compound & symmetry & case & theory & remark & calculated largest eigenvalue gap in the neighborhood of the Fermi level [eV] & calculated energy separation between the highest filled and lowest empty states [eV] & net spin magnetisation per cell [Bohr magnetons] & highest spin magnetic moment among all atomic sites [Bohr magnetons] \\
\hline
K$_{2}$MnPI & Ima2, orthorhombic & neutral interstitial potassium, simulation box of 30 atoms & HSE06 & not the ground state & 0.826 & 0.826 & 29 & 4.234 \\